AlB₂N₃ in Cmc2₁, orthorhombic | GGA-PBEsol | crystallographic density Dx: 3.492 g/cc | average nearest-neighbor distance ⟨dNN⟩: 1.629 Å | lattice parameter along the a axis: 8.276 Å | cell parameter along the b axis: 4.752 Å | lattice parameter c: 4.383 Å | mean Al–neighbor distance (4 nearest neighbors): 1.881 Å
epsilon-CW₂, Ti atom occupying a W lattice site, 16.7% Ti | r²SCAN | lattice parameter along the a axis: 5.217 Å | lattice parameter c: 4.767 Å | ⟨dNN⟩ (dopant site, 3-fold coordination): 2.116 Å | relative change in volume per atom: -0.281 %
ReSTe in F4̄3m, cubic, (001) surface, 5.0 Å film | GGA-PBEsol | average nearest-neighbor distance ⟨dNN⟩: 2.441 Å | slab thickness between the outermost nuclei: 3.311 Å | minimum interatomic distance: 2.291 Å
BeZnO2 in I-42d, (110) surface, 7.6 Å film | PET-OMAD-S (machine-learned potential) | surface formation energy: 1.26 J/m²
vacancy-ordered double perovskite Br₆Rb₂Sn, (111) surface, 12.3 Å film | GGA-PBEsol | surface formation energy: 0.06 J/m²
Ga₃Zr in I4/mmm, tetragonal, Ta atom occupying a Zr lattice site, 1 in 9 | r²SCAN | D(E) averaged from about 0.4 eV below to about 0.4 eV above EF: 0.254 states/eV per atom
Ga₃Pt₂, thin (0001)-oriented layer, about 10 Å thick | GGA-PBE | D(E) averaged from about 0.2 eV below to about 0.2 eV above EF: 0.251 states/eV per atom
ZrAs2 in Pnma, neutral As vacancy (8-fold site), 24-atom cell | GGA-PBE | D(E) averaged from about 0.4 eV below to about 0.4 eV above EF: 0.259 states/eV per atom
magnesite (MgCO3) in R-3c, neutral Mg vacancy, 40-atom cell | GGA-PBEsol | total magnetic moment per cell: 2 Bohr magnetons | maximum local spin moment: 0.098 Bohr magnetons
ordered Hf₀.₅Ti₀.₅Si in Pmc2₁, orthorhombic, (010) surface, 10.2 Å film | revPBE | work function φ: 3.82 eV
C₁₀GeSi₈Sn in Pm, monoclinic | GGA-PBEsol | hole effective mass (harmonic mean over directions): 0.615 m₀ | mixing enthalpy with respect to R3m SnSi₄C₅ and R3m GeSi₄C₅: 0.610 meV/atom
Cs2SnBr5Cl in I4mm | GGA-PBEsol | crystallographic density Dx: 4.388 g/cc | average nearest-neighbor distance ⟨dNN⟩: 2.846 Å | lattice parameter along the a axis: 7.585 Å | lattice parameter c: 10.78 Å | mean Cl NN distance: 2.462 Å | mean Br NN distance: 2.621 Å
Bi₃SbSe₃Te₃ in Cm, monoclinic | PBE+D3(BJ) | mean atomic volume: 30.4 Å^3/atom
rutile O₂Ti in P4₂/mnm, tetragonal, W atom occupying a Ti lattice site, 1 in 8 | GGA-PBEsol (remark: doubtful) | substitution energy: 3.66 eV
tetragonal S₂Si, (110) surface, 12.0 Å film | PBE+D3(BJ) | ionisation energy: 6.77 eV
Mo₂S₇SeW₂ in Cm, monoclinic, Sb atom occupying a S lattice site (site 4 of 7), 1 in 14 | HSE03 | calculated maximum gap around the Fermi energy: 0.833 eV | calculated gap between the highest occupied and lowest unoccupied levels: 0.000 eV
AlN in Fm3̄m, cubic, (110) surface, 12.9 Å film | GGA-PBE | surface formation energy: 3.10 J/m²
Ag₂NiSn, thin (100)-oriented layer, about 9 Å thick (on the ordered crystal's own axes) | r²SCAN (remark: doubtful) | D(E) averaged from about 0.2 eV below to about 0.2 eV above EF: 0.540 states/eV per atom
S₅Se₃Ta₂W₂ in Cm, monoclinic, neutral Se monovacancy (site 3 of 3), 24-atom cell | LAK | D(E) averaged from about 0.4 eV below to about 0.4 eV above EF: 0.292 states/eV per atom
Mg₈O₅S₃ in C2, monoclinic | DFT-LDA | hole effective mass (harmonic mean over directions): 0.926 m₀ | mixing enthalpy with respect to P42/mnm MgO and P42/mnm MgS: 142.7 meV/atom
ordered W₀.₂₅Mo₀.₇₅Se₂ in Pmm2, orthorhombic, neutral antisite Se on the Mo sublattice (site 1 of 3), 24-atom cell, from the pure elements | r²SCAN (remark: doubtful: it includes the strain energy of another functional's geometry) | ΔEf: 5.64 eV
O₄Sn₃Zn in Pmm2, orthorhombic | MACE-MPA-0+D3(BJ) (machine-learned potential) | mean atomic volume: 18.0 Å^3/atom
ordered InS₀.₅Se₀.₅, 2D sheet | HSE06@PBE | calculated energy gap: 2.20 eV
cubic Laves phase Rh₂Y, La atom occupying an Y lattice site, 12.5% La | r²SCAN | D(E) averaged from about 0.4 eV below to about 0.4 eV above EF: 0.665 states/eV per atom
AlCo, thin (100)-oriented layer, about 8 Å thick (on the ordered crystal's own axes), with Ge for the outermost Al | WC | calculated energy gap: 0.00 eV
orthorhombic Co₂P, (001) surface, 6.5 Å film | GGA-PBEsol | average nearest-neighbor distance ⟨dNN⟩: 2.168 Å | slab thickness between the outermost nuclei: 5.043 Å | minimum interatomic distance: 2.127 Å
CGe₅Si₅Sn in Pm, monoclinic, neutral antisite C on the Ge sublattice (site 1 of 5), 24-atom cell, from the pure elements | r²SCAN (remark: doubtful: it includes the strain energy of another functional's geometry) | ΔEf: 2.07 eV
IrCoSi4 in P4/mmm, (101) surface, 12.8 Å film | GGA-PBEsol (remark: doubtful: it includes the strain energy of another functional's geometry) | surface formation energy: 1.30 J/m²
S₂W, vanadium atom occupying a W lattice site in a sheet, 8.33% V | HSE | maximum local spin moment: 0.327 Bohr magnetons
As₂Ga₅N₂P in Cm, monoclinic | PET-OMat-S (machine-learned potential) | mixing enthalpy with respect to R3m Ga₅P₃As₂ and R3m Ga₅N₃As₂: 79.12 meV/atom
AuO₂ in I4₁/amd, tetragonal, (001) surface, 11.8 Å film | GGA-PBEsol | average nearest-neighbor distance ⟨dNN⟩: 2.055 Å | slab thickness between the outermost nuclei: 10.56 Å | minimum interatomic distance: 2.009 Å
Ni₅Pd in C2/m, monoclinic | GGA-PBE | D(E) averaged from about 0.2 eV below to about 0.2 eV above EF: 1.688 states/eV per atom | spin polarization near EF: -80.62 % | maximum local spin moment: 0.699 Bohr magnetons